Relaxed structures from a DFT study of In at the coincidence interface of Cu(111) with C-terminated 3C-SiC(-1-1-1)

They can include metastable forms and reference structures, such as a clean host or a free molecule. Learned potentials proposed many of the starting structures, and made any amorphous part.

A periodic cell (C36Cu90InSi36), relaxed in r2SCAN with the first 31 atoms held:
163
Lattice="8.8487 2.1895 0 -6.3205 6.5684 0 0 0 24.6943" pbc="T T T"
C 0.001 0.001 20.831
C 5.888 1.471 20.833
C -2.095 2.19 20.832
C 0.859 2.926 20.833
C 3.794 3.65 20.831
C -1.263 5.11 20.837
C 1.683 5.849 20.832
C 4.634 6.554 20.833
C -3.376 7.291 20.832
Si -0.4 1.711 21.481
Si 2.542 2.426 21.503
Si 5.48 3.178 21.503
Si -2.523 3.886 21.495
Si 0.427 4.63 21.495
Si 3.36 5.346 21.503
Si -4.638 6.063 21.481
Si -1.692 6.813 21.495
Si 1.25 7.556 21.481
Cu 0.001 0.001 23.526
Cu -1.202 2.199 23.702
Cu 1.297 2.203 23.661
Cu 3.759 2.185 23.695
Cu 6.296 2.212 23.661
Cu 2.542 4.413 23.695
Cu 5.08 4.353 23.695
Cu -3.814 6.512 23.702
Cu 3.789 6.536 23.661
Cu 1.228 6.618 23.702
Cu -2.509 4.327 23.794
Cu 0.038 4.422 23.794
Cu -1.317 6.581 23.794
Cu 0.031 1.447 1.039
Cu -5.06 5.821 1.045
Cu 1.276 8.041 1.044
Cu 2.551 1.443 1.08
Cu 5.072 1.477 1.101
Cu -1.239 3.64 1.111
Cu 1.294 3.633 1.102
Cu 3.805 3.645 1.101
Cu 6.339 3.658 1.08
Cu -2.526 5.822 1.112
Cu 0.009 5.846 1.113
Cu 2.524 5.831 1.087
Cu 5.048 5.823 1.104
Cu 1.293 0.714 3.115
Cu -2.508 2.905 3.146
Cu 0.032 2.9 3.136
Cu 2.563 2.901 3.147
Cu 5.09 2.92 3.146
Cu 7.623 2.913 3.114
Cu -3.782 5.092 3.141
Cu -2.496 7.288 3.141
Cu 0.034 7.298 3.138
Cu 2.549 7.29 3.128
Cu -1.24 5.094 3.151
Cu 1.288 5.093 3.156
Cu 3.804 5.094 3.159
Cu -1.224 2.172 5.191
Cu 1.301 2.175 5.185
Cu 3.844 2.174 5.191
Cu 6.384 2.184 5.179
Cu -2.498 4.349 5.187
Cu 0.032 4.358 5.205
Cu 2.561 4.353 5.218
Cu 5.089 4.36 5.21
Cu -1.215 6.55 5.184
Cu 3.825 6.548 5.209
Cu -6.269 6.554 5.187
Cu -3.752 6.551 5.181
Cu 1.308 6.551 5.206
Cu 0.046 1.436 7.247
Cu 2.556 1.455 7.209
Cu 5.162 1.459 7.204
Cu -2.47 5.781 7.208
Cu 1.343 8.008 7.249
Cu -1.222 3.617 7.262
Cu 1.297 3.624 7.27
Cu 3.838 3.62 7.278
Cu 6.376 3.635 7.256
Cu -4.997 5.816 7.255
Cu 0.058 5.81 7.268
Cu 2.579 5.805 7.275
Cu 5.097 5.805 7.269
Cu 1.261 0.7 9.333
Cu -2.485 2.912 9.344
Cu 0.032 2.857 9.331
Cu 7.629 2.885 9.323
Cu -3.748 5.05 9.335
Cu 0.179 7.242 9.335
Cu 2.618 7.258 9.335
Cu 2.549 2.938 9.356
Cu 5.153 2.973 9.351
Cu -1.145 5.014 9.355
Cu 1.338 5.048 9.35
Cu 3.845 5.084 9.357
In -2.419 7.288 9.377
Cu 6.343 2.039 11.382
Cu -1.324 2.117 11.38
Cu 1.229 2.188 11.399
Cu 0.056 4.271 11.446
Cu -2.438 4.41 11.432
Cu 1.436 6.432 11.383
Cu 3.958 6.574 11.397
Cu 2.545 8.715 11.357
Cu 2.641 4.34 11.474
Cu 5.124 4.337 11.483
Cu -1.077 6.448 11.522
Cu -3.769 6.615 11.462
Cu 3.821 2.179 11.589
C -0.008 0.009 13.339
C 2.947 0.759 13.318
C 0.818 2.937 13.282
C 3.785 3.655 13.258
C -4.208 4.401 13.305
C 6.716 4.388 13.278
C -1.27 5.12 13.253
C 1.689 5.834 13.302
C -0.43 8.017 13.292
Si -0.439 1.71 13.883
Si 2.502 2.455 13.898
Si 5.472 3.158 13.883
Si -2.532 3.899 13.899
Si 0.417 4.635 13.904
Si 3.376 5.366 13.885
Si -4.646 6.1 13.903
Si -1.699 6.82 13.917
Si 1.264 7.543 13.886
C -0.432 1.714 15.795
C 2.52 2.447 15.798
C 5.47 3.166 15.788
C -2.528 3.902 15.798
C 0.413 4.63 15.801
C 3.372 5.356 15.792
C -4.635 6.092 15.807
C -1.689 6.814 15.808
C 1.259 7.542 15.799
Si 1.255 1.226 16.417
Si 4.206 1.953 16.419
Si 7.159 2.679 16.413
Si -0.846 3.412 16.425
Si 2.103 4.148 16.421
Si 5.056 4.87 16.416
Si -2.955 5.6 16.429
Si -0.003 6.332 16.428
Si 2.947 7.061 16.416
C 1.261 1.222 18.313
C 4.207 1.95 18.313
C 7.16 2.68 18.31
C -0.84 3.411 18.318
C 2.106 4.145 18.315
C 5.059 4.866 18.312
C -2.952 5.595 18.32
C -0.005 6.332 18.32
C 2.948 7.058 18.312
Si -0.002 0.003 18.93
Si 2.945 0.728 18.939
Si 5.894 1.468 18.939
Si -2.102 2.193 18.939
Si 0.847 2.925 18.94
Si 3.791 3.654 18.939
Si -1.266 5.112 18.947
Si 1.681 5.848 18.941
Si 4.631 6.566 18.939

A slab (C36Cu91InSi36, net moment 6.2 μB), relaxed in r2SCAN with the first 31 atoms held:
164
Lattice="8.8487 2.1895 0 -6.3205 6.5684 0 0 0 35.66" pbc="T T F"
C 0.001 0 13.914
C 5.888 1.47 13.917
C -2.095 2.189 13.915
C 0.859 2.925 13.917
C 3.794 3.649 13.915
C -1.263 5.109 13.92
C 1.683 5.848 13.915
C 4.634 6.553 13.917
C -3.376 7.29 13.915
Si -0.4 1.71 14.564
Si 2.542 2.425 14.586
Si 5.479 3.177 14.586
Si -2.523 3.885 14.578
Si 0.427 4.629 14.578
Si 3.36 5.345 14.586
Si -4.638 6.062 14.564
Si -1.692 6.812 14.578
Si 1.25 7.555 14.564
Cu 0.001 0 16.609
Cu 1.297 2.202 16.744
Cu 6.296 2.211 16.744
Cu 3.789 6.535 16.744
Cu -1.202 2.198 16.786
Cu 3.759 2.184 16.779
Cu 2.542 4.412 16.779
Cu 5.08 4.352 16.779
Cu -3.814 6.511 16.786
Cu 1.227 6.617 16.786
Cu -2.509 4.326 16.877
Cu 0.038 4.421 16.877
Cu -1.317 6.58 16.877
In 2.109 4.136 4.751
C 0.877 2.951 6.367
C 3.751 3.662 6.366
C 1.699 5.795 6.367
C 0.003 0 6.485
C 2.949 0.738 6.535
C -2.105 2.19 6.485
C -1.254 5.107 6.536
C 4.631 6.563 6.535
C -0.42 8.027 6.485
Si -0.387 1.734 6.873
Si 5.437 3.175 6.874
Si -2.525 3.888 6.947
Si -4.637 6.083 6.946
Si -1.681 6.815 6.948
Si 1.277 7.498 6.873
Si 2.527 2.445 6.997
Si 0.435 4.62 6.998
Si 3.365 5.344 6.997
C -0.413 1.709 8.842
C 5.471 3.164 8.843
C 1.268 7.533 8.842
C 2.529 2.437 8.904
C -2.525 3.89 8.89
C 0.427 4.623 8.904
C 3.372 5.35 8.903
C -4.634 6.082 8.889
C -1.684 6.813 8.89
Si 7.165 2.676 9.447
Si 1.258 1.219 9.493
Si 4.219 1.952 9.495
Si -0.837 3.399 9.495
Si 2.109 4.137 9.518
Si 5.061 4.857 9.495
Si -2.948 5.594 9.499
Si 0.006 6.331 9.495
Si 2.944 7.057 9.493
C 1.263 1.216 11.392
C 4.214 1.947 11.394
C 7.165 2.676 11.368
C -0.837 3.404 11.395
C 2.11 4.14 11.408
C 5.062 4.86 11.394
C -2.949 5.591 11.396
C 0 6.331 11.395
C 2.948 7.057 11.392
Si 5.901 1.468 12.015
Si -2.098 2.186 12.015
Si 8.846 2.191 12.008
Si 0.849 2.919 12.023
Si 3.796 3.649 12.023
Si -1.261 5.109 12.023
Si 1.683 5.845 12.022
Si 4.633 6.562 12.018
Si -3.372 7.294 12.018
Cu 0.017 1.449 18.832
Cu -5.07 5.824 18.832
Cu 1.263 8.043 18.832
Cu 2.539 1.444 18.87
Cu 5.059 1.476 18.89
Cu -1.25 3.642 18.9
Cu 1.282 3.633 18.889
Cu 3.793 3.645 18.887
Cu 6.326 3.659 18.87
Cu -2.536 5.824 18.9
Cu -0.003 5.847 18.901
Cu 2.514 5.833 18.87
Cu 5.038 5.826 18.889
Cu 1.262 0.716 20.916
Cu -2.532 2.913 20.944
Cu 0.008 2.902 20.937
Cu 2.535 2.902 20.944
Cu 5.059 2.921 20.945
Cu 7.588 2.915 20.917
Cu -3.807 5.098 20.936
Cu 1.263 5.097 20.945
Cu 3.78 5.098 20.944
Cu -2.527 7.29 20.945
Cu 0.002 7.301 20.939
Cu 2.521 7.294 20.917
Cu -1.265 5.1 20.953
Cu -1.268 2.175 22.996
Cu 1.261 2.169 22.997
Cu 3.792 2.175 23.005
Cu 6.32 2.181 22.998
Cu -2.538 4.367 23.001
Cu -0.006 4.362 23.001
Cu 2.52 4.36 23.005
Cu 5.049 4.369 23.005
Cu -3.8 6.554 22.996
Cu -1.266 6.557 23.001
Cu 1.259 6.556 22.996
Cu 3.779 6.554 22.997
Cu 2.523 8.744 22.992
Cu -0.008 1.443 25.063
Cu 2.521 1.444 25.065
Cu 5.051 1.445 25.065
Cu -1.275 3.633 25.064
Cu 1.253 3.63 25.065
Cu 3.783 3.634 25.066
Cu 6.312 3.635 25.064
Cu -5.066 5.823 25.062
Cu -2.537 5.825 25.065
Cu -0.008 5.822 25.064
Cu 2.518 5.822 25.064
Cu 5.045 5.826 25.064
Cu 1.257 8.013 25.063
Cu 1.253 0.706 27.12
Cu -2.542 2.897 27.121
Cu -0.014 2.895 27.122
Cu 2.515 2.897 27.122
Cu 5.044 2.897 27.121
Cu 7.572 2.897 27.12
Cu -3.803 5.088 27.122
Cu -1.276 5.085 27.122
Cu 1.252 5.084 27.122
Cu 3.78 5.087 27.121
Cu -2.538 7.276 27.122
Cu -0.01 7.274 27.122
Cu 2.516 7.275 27.12
Cu -1.278 2.164 29.163
Cu 1.251 2.165 29.163
Cu 3.779 2.165 29.163
Cu 6.308 2.163 29.163
Cu -2.541 4.355 29.164
Cu -0.013 4.353 29.165
Cu 2.516 4.354 29.164
Cu 5.043 4.354 29.163
Cu -3.804 6.545 29.163
Cu -1.275 6.543 29.165
Cu 1.253 6.542 29.164
Cu 3.781 6.545 29.163
Cu 2.516 8.733 29.162

A slab (C36Cu91InSi36, net moment 6.3 μB), relaxed in r2SCAN with the first 31 atoms held:
164
Lattice="8.8487 2.1895 0 -6.3205 6.5684 0 0 0 35.66" pbc="T T F"
C 0.001 0 13.914
C 5.888 1.47 13.917
C -2.095 2.189 13.915
C 0.859 2.925 13.917
C 3.794 3.649 13.915
C -1.263 5.109 13.92
C 1.683 5.848 13.915
C 4.634 6.553 13.917
C -3.376 7.29 13.915
Si -0.4 1.71 14.564
Si 2.542 2.425 14.586
Si 5.479 3.177 14.586
Si -2.523 3.885 14.578
Si 0.427 4.629 14.578
Si 3.36 5.345 14.586
Si -4.638 6.062 14.564
Si -1.692 6.812 14.578
Si 1.25 7.555 14.564
Cu 0.001 0 16.609
Cu 1.297 2.202 16.744
Cu 6.296 2.211 16.744
Cu 3.789 6.535 16.744
Cu -1.202 2.198 16.786
Cu 3.759 2.184 16.779
Cu 2.542 4.412 16.779
Cu 5.08 4.352 16.779
Cu -3.814 6.511 16.786
Cu 1.227 6.617 16.786
Cu -2.509 4.326 16.877
Cu 0.038 4.421 16.877
Cu -1.317 6.58 16.877
In 3.372 5.353 4.639
C 3.778 3.713 6.373
C 1.75 5.821 6.373
C 4.59 6.523 6.373
C 2.948 0.731 6.505
C 5.903 1.462 6.505
C 0.847 2.922 6.496
C 6.74 4.38 6.496
C -1.262 5.105 6.506
C -6.318 6.565 6.496
Si -0.42 1.703 6.923
Si 2.554 2.467 6.902
Si 5.442 3.18 6.902
Si -2.568 3.897 6.903
Si 0.458 4.646 6.903
Si -4.63 6.04 6.902
Si -1.684 6.812 6.937
Si 1.282 7.503 6.902
Si 3.373 5.352 7.131
C -0.42 1.703 8.871
C 2.533 2.438 8.863
C 5.474 3.164 8.863
C -2.531 3.892 8.863
C 0.428 4.627 8.864
C -4.633 6.076 8.862
C -1.685 6.811 8.883
C 1.268 7.536 8.863
C 3.374 5.352 8.978
Si 1.272 1.215 9.469
Si 4.213 1.95 9.484
Si 7.16 2.672 9.469
Si -0.841 3.413 9.472
Si 2.094 4.123 9.511
Si 5.079 4.859 9.511
Si -2.951 5.591 9.485
Si 0.004 6.325 9.485
Si 2.946 7.075 9.509
C 1.266 1.216 11.382
C 4.211 1.946 11.391
C 7.165 2.676 11.382
C -0.837 3.407 11.385
C 2.105 4.135 11.406
C 5.067 4.861 11.406
C -2.95 5.591 11.391
C -0.001 6.329 11.391
C 2.949 7.061 11.404
Si 0 0.006 12.008
Si 5.898 1.465 12.013
Si -2.094 2.189 12.016
Si 0.846 2.916 12.016
Si 3.795 3.647 12.019
Si -1.262 5.108 12.018
Si 1.681 5.844 12.018
Si 4.636 6.565 12.019
Si -3.372 7.293 12.012
Cu 0.017 1.449 18.831
Cu -5.07 5.825 18.831
Cu 1.263 8.043 18.832
Cu 2.538 1.445 18.87
Cu 5.059 1.476 18.89
Cu -1.25 3.643 18.9
Cu 1.283 3.634 18.889
Cu 3.793 3.646 18.887
Cu 6.326 3.659 18.87
Cu -2.536 5.825 18.9
Cu -0.003 5.848 18.901
Cu 2.515 5.833 18.87
Cu 5.038 5.826 18.889
Cu 1.262 0.716 20.915
Cu -2.532 2.914 20.944
Cu 0.008 2.903 20.936
Cu 2.535 2.903 20.944
Cu 5.059 2.922 20.945
Cu 7.588 2.916 20.916
Cu -3.807 5.099 20.936
Cu 1.263 5.098 20.945
Cu 3.78 5.099 20.944
Cu -2.527 7.291 20.944
Cu 0.002 7.302 20.939
Cu 2.521 7.295 20.916
Cu -1.266 5.101 20.952
Cu -1.268 2.176 22.995
Cu 1.261 2.17 22.997
Cu 3.792 2.176 23.005
Cu 6.32 2.182 22.997
Cu -2.538 4.368 23.001
Cu -0.006 4.363 23
Cu 2.52 4.361 23.005
Cu 5.049 4.37 23.004
Cu -3.8 6.555 22.996
Cu -1.266 6.558 23.001
Cu 1.259 6.557 22.996
Cu 3.779 6.556 22.997
Cu 2.522 8.745 22.991
Cu -0.008 1.445 25.062
Cu 2.521 1.445 25.064
Cu 5.051 1.446 25.065
Cu -1.275 3.635 25.064
Cu 1.253 3.632 25.065
Cu 3.783 3.635 25.066
Cu 6.312 3.637 25.063
Cu -5.066 5.825 25.062
Cu -2.537 5.826 25.064
Cu -0.008 5.824 25.064
Cu 2.517 5.823 25.063
Cu 5.045 5.828 25.064
Cu 1.256 8.015 25.062
Cu 1.253 0.708 27.12
Cu -2.542 2.899 27.12
Cu -0.014 2.896 27.121
Cu 2.515 2.898 27.121
Cu 5.044 2.898 27.12
Cu 7.572 2.898 27.119
Cu -3.803 5.089 27.121
Cu -1.276 5.087 27.122
Cu 1.252 5.086 27.122
Cu 3.78 5.089 27.12
Cu -2.538 7.278 27.122
Cu -0.01 7.276 27.122
Cu 2.516 7.277 27.12
Cu -1.278 2.166 29.163
Cu 1.251 2.167 29.163
Cu 3.779 2.167 29.163
Cu 6.308 2.165 29.162
Cu -2.541 4.356 29.164
Cu -0.013 4.355 29.164
Cu 2.516 4.356 29.163
Cu 5.043 4.355 29.162
Cu -3.804 6.546 29.163
Cu -1.275 6.544 29.164
Cu 1.253 6.544 29.163
Cu 3.781 6.546 29.162
Cu 2.516 8.735 29.162

A slab (C36Cu90InSi36, net moment 8.8 μB), relaxed in r2SCAN with the first 31 atoms held:
163
Lattice="8.8487 2.1895 0 -6.3205 6.5684 0 0 0 35.66" pbc="T T F"
C 0.001 0 13.914
C 5.888 1.47 13.917
C -2.095 2.189 13.915
C 0.859 2.925 13.917
C 3.794 3.649 13.915
C -1.263 5.109 13.92
C 1.683 5.848 13.915
C 4.634 6.553 13.917
C -3.376 7.29 13.915
Si -0.4 1.71 14.564
Si 2.542 2.425 14.586
Si 5.479 3.177 14.586
Si -2.523 3.885 14.578
Si 0.427 4.629 14.578
Si 3.36 5.345 14.586
Si -4.638 6.062 14.564
Si -1.692 6.812 14.578
Si 1.25 7.555 14.564
Cu 0.001 0 16.609
Cu 1.297 2.202 16.744
Cu 6.296 2.211 16.744
Cu 3.789 6.535 16.744
Cu -1.202 2.198 16.786
Cu 3.759 2.184 16.779
Cu 2.542 4.412 16.779
Cu 5.08 4.352 16.779
Cu -3.814 6.511 16.786
Cu 1.227 6.617 16.786
Cu -2.509 4.326 16.877
Cu 0.038 4.421 16.877
Cu -1.317 6.58 16.877
C 0.001 0 6.499
C 2.951 0.73 6.5
C -2.106 2.189 6.5
C 0.844 2.92 6.5
C 3.794 3.649 6.499
C -4.212 4.379 6.5
C -1.263 5.109 6.5
C 1.687 5.838 6.5
C -0.42 8.027 6.5
Si -0.42 1.703 6.935
Si 2.529 2.433 6.936
Si 5.479 3.162 6.936
Si -2.527 3.892 6.936
Si 0.423 4.622 6.936
Si 3.373 5.352 6.936
Si -4.633 6.082 6.935
Si -1.685 6.811 6.936
Si 1.265 7.541 6.935
C -0.42 1.703 8.879
C 2.529 2.434 8.88
C 5.478 3.161 8.88
C -2.526 3.891 8.881
C 0.423 4.623 8.88
C 3.373 5.352 8.88
C -4.633 6.082 8.879
C -1.685 6.811 8.881
C 1.265 7.541 8.879
Si 1.265 1.216 9.494
Si 4.213 1.946 9.496
Si 7.165 2.676 9.494
Si -0.84 3.406 9.497
Si 2.108 4.137 9.496
Si 5.059 4.864 9.496
Si -2.949 5.593 9.497
Si 0 6.326 9.497
Si 2.951 7.055 9.494
C 1.266 1.216 11.39
C 4.211 1.945 11.392
C 7.165 2.676 11.39
C -0.837 3.407 11.393
C 2.11 4.139 11.392
C 5.061 4.863 11.392
C -2.949 5.591 11.393
C -0.001 6.328 11.393
C 2.951 7.055 11.39
Si 0.001 0 12.015
Si 5.897 1.464 12.023
Si -2.1 2.19 12.022
Si 0.85 2.92 12.023
Si 3.794 3.649 12.023
Si -1.262 5.109 12.028
Si 1.684 5.843 12.022
Si 4.634 6.563 12.023
Si -3.372 7.293 12.022
Cu 0.017 1.451 18.833
Cu -5.07 5.826 18.833
Cu 1.262 8.045 18.832
Cu 2.539 1.445 18.871
Cu 5.059 1.478 18.888
Cu -1.251 3.644 18.899
Cu 1.282 3.635 18.889
Cu 3.793 3.647 18.886
Cu 6.326 3.661 18.871
Cu -2.536 5.825 18.899
Cu -0.004 5.849 18.9
Cu 2.514 5.835 18.872
Cu 5.038 5.827 18.888
Cu 1.263 0.719 20.917
Cu -2.532 2.917 20.944
Cu 0.009 2.906 20.937
Cu 2.535 2.906 20.944
Cu 5.058 2.924 20.945
Cu 7.589 2.918 20.918
Cu -3.806 5.101 20.936
Cu 1.263 5.099 20.945
Cu 3.781 5.101 20.944
Cu -2.525 7.293 20.944
Cu 0.002 7.304 20.939
Cu 2.521 7.297 20.918
Cu -1.265 5.103 20.952
Cu -1.267 2.179 22.995
Cu 1.262 2.173 22.998
Cu 3.792 2.178 23.006
Cu 6.32 2.184 22.998
Cu -2.538 4.37 23.001
Cu -0.006 4.365 23.002
Cu 2.52 4.363 23.005
Cu 5.049 4.372 23.004
Cu -3.8 6.556 22.996
Cu -1.266 6.56 23.003
Cu 1.259 6.559 22.996
Cu 3.779 6.557 22.996
Cu 2.523 8.747 22.992
Cu -0.007 1.446 25.063
Cu 2.522 1.446 25.064
Cu 5.052 1.448 25.067
Cu -1.273 3.636 25.065
Cu 1.253 3.634 25.066
Cu 3.783 3.638 25.068
Cu 6.313 3.64 25.062
Cu -5.066 5.826 25.064
Cu -2.537 5.828 25.065
Cu -0.007 5.826 25.066
Cu 2.517 5.826 25.063
Cu 5.046 5.83 25.065
Cu 1.257 8.017 25.064
Cu 1.245 0.707 27.13
Cu -2.543 2.901 27.12
Cu -0.016 2.892 27.123
Cu 2.512 2.898 27.117
Cu 5.049 2.901 27.117
Cu 7.579 2.897 27.129
Cu -3.81 5.098 27.123
Cu -1.275 5.09 27.119
Cu 1.254 5.09 27.122
Cu 3.778 5.096 27.117
Cu -2.54 7.282 27.123
Cu -0.002 7.282 27.124
Cu 2.516 7.29 27.13
Cu -1.302 2.2 29.174
Cu 1.267 2.206 29.174
Cu 3.775 2.173 29.157
Cu 6.265 2.163 29.174
Cu -2.538 4.362 29.159
Cu -0.018 4.357 29.16
Cu 2.521 4.359 29.157
Cu 5.04 4.352 29.157
Cu -1.274 6.542 29.159
Cu 1.235 6.509 29.176
Cu 3.804 6.515 29.173
Cu -3.765 6.552 29.176
In 2.514 8.738 29.841

A slab (C36Cu90InSi36, net moment 6.2 μB), relaxed in r2SCAN with the first 31 atoms held:
163
Lattice="8.8487 2.1895 0 -6.3205 6.5684 0 0 0 35.66" pbc="T T F"
C 0.001 0 13.914
C 5.888 1.47 13.917
C -2.095 2.189 13.915
C 0.859 2.925 13.917
C 3.794 3.649 13.915
C -1.263 5.109 13.92
C 1.683 5.848 13.915
C 4.634 6.553 13.917
C -3.376 7.29 13.915
Si -0.4 1.71 14.564
Si 2.542 2.425 14.586
Si 5.479 3.177 14.586
Si -2.523 3.885 14.578
Si 0.427 4.629 14.578
Si 3.36 5.345 14.586
Si -4.638 6.062 14.564
Si -1.692 6.812 14.578
Si 1.25 7.555 14.564
Cu 0.001 0 16.609
Cu 1.297 2.202 16.744
Cu 6.296 2.211 16.744
Cu 3.789 6.535 16.744
Cu -1.202 2.198 16.786
Cu 3.759 2.184 16.779
Cu 2.542 4.412 16.779
Cu 5.08 4.352 16.779
Cu -3.814 6.511 16.786
Cu 1.227 6.617 16.786
Cu -2.509 4.326 16.877
Cu 0.038 4.421 16.877
Cu -1.317 6.58 16.877
In 1.265 1.216 4.751
C 0.034 0.03 6.367
C 2.908 0.742 6.367
C 0.855 2.876 6.367
C 5.9 1.459 6.485
C -2.098 2.186 6.535
C 3.788 3.643 6.535
C -4.214 4.386 6.535
C -1.263 5.108 6.485
C 1.688 5.838 6.485
Si 5.48 3.157 6.947
Si -2.523 3.894 6.947
Si 0.433 4.579 6.874
Si 3.369 5.353 6.947
Si -1.727 6.823 6.874
Si 1.297 7.572 6.873
Si -0.409 1.699 6.997
Si 2.521 2.425 6.997
Si -4.636 6.092 6.997
C 0.425 4.615 8.843
C -1.694 6.813 8.843
C 1.272 7.547 8.842
C -0.417 1.702 8.903
C 2.527 2.431 8.903
C 5.479 3.159 8.889
C -2.525 3.892 8.89
C 3.372 5.352 8.889
C -4.634 6.084 8.903
Si 0 6.326 9.45
Si 1.265 1.216 9.516
Si 4.215 1.937 9.495
Si 7.167 2.668 9.493
Si -0.834 3.411 9.495
Si 2.101 4.138 9.494
Si 5.059 4.864 9.498
Si -2.943 5.599 9.495
Si 2.944 7.057 9.493
C 1.266 1.216 11.406
C 4.213 1.942 11.394
C 7.165 2.673 11.392
C -0.835 3.409 11.395
C 2.107 4.141 11.394
C 5.06 4.862 11.396
C -2.947 5.592 11.395
C -0.001 6.328 11.37
C 2.948 7.055 11.392
Si 5.898 1.46 12.015
Si -2.098 2.19 12.018
Si 0.849 2.922 12.023
Si 3.793 3.648 12.019
Si -1.259 5.112 12.02
Si 1.679 5.844 12.015
Si 4.634 6.564 12.018
Si -3.37 7.292 12.022
Si 2.528 8.756 12.015
Cu 0.017 1.45 18.831
Cu -5.07 5.825 18.831
Cu 1.262 8.044 18.832
Cu 2.538 1.445 18.871
Cu 5.059 1.477 18.89
Cu -1.25 3.642 18.9
Cu 1.282 3.635 18.889
Cu 3.793 3.646 18.888
Cu 6.326 3.66 18.872
Cu -2.536 5.825 18.9
Cu -0.002 5.848 18.9
Cu 2.515 5.834 18.871
Cu 5.039 5.826 18.889
Cu 1.259 0.716 20.916
Cu -2.532 2.913 20.944
Cu 0.007 2.902 20.936
Cu 2.533 2.903 20.945
Cu 5.058 2.92 20.947
Cu 7.588 2.914 20.918
Cu -3.807 5.099 20.935
Cu 1.263 5.099 20.946
Cu 3.781 5.099 20.945
Cu -2.529 7.291 20.944
Cu 0.001 7.302 20.938
Cu 2.521 7.296 20.917
Cu -1.266 5.1 20.951
Cu -1.267 2.174 22.996
Cu 1.259 2.172 22.999
Cu 3.79 2.176 23.006
Cu 6.321 2.18 22.999
Cu -2.539 4.368 22.998
Cu -0.005 4.365 22.997
Cu 2.52 4.363 23.005
Cu 5.05 4.37 23.006
Cu -3.804 6.555 22.996
Cu -1.268 6.559 22.998
Cu 1.26 6.561 22.996
Cu 3.78 6.558 22.998
Cu 2.522 8.746 22.999
Cu -0.009 1.441 25.073
Cu 2.514 1.441 25.063
Cu 5.049 1.443 25.063
Cu -1.273 3.632 25.057
Cu 1.251 3.633 25.063
Cu 3.783 3.635 25.064
Cu 6.317 3.631 25.062
Cu -5.068 5.825 25.072
Cu -2.54 5.824 25.057
Cu -0.009 5.826 25.057
Cu 2.518 5.83 25.062
Cu 5.048 5.827 25.062
Cu 1.258 8.015 25.073
Cu -2.542 2.894 27.108
Cu -0.014 2.888 27.119
Cu 2.516 2.895 27.111
Cu 5.046 2.901 27.11
Cu -3.811 5.092 27.12
Cu -1.276 5.086 27.107
Cu 1.254 5.089 27.108
Cu 3.776 5.09 27.111
Cu -2.543 7.279 27.108
Cu -0.004 7.281 27.12
Cu 1.233 0.696 27.155
Cu 7.592 2.887 27.156
Cu 2.516 7.3 27.156
Cu -1.29 2.19 29.131
Cu 1.262 2.19 29.132
Cu 6.282 2.165 29.131
Cu -3.78 6.545 29.131
Cu 1.237 6.524 29.131
Cu 3.793 6.526 29.132
Cu 3.77 2.168 29.158
Cu 5.047 4.349 29.159
Cu -2.544 4.363 29.159
Cu -0.017 4.351 29.159
Cu 2.519 4.365 29.159
Cu -1.27 6.545 29.159
